Formula, Symmetry, Functional, Formation energy [eV per atom]
TaMoSe₄, #8, rVV10, -0.7
FeNb₂S₆, #8, vdW-DF-cx, -1.1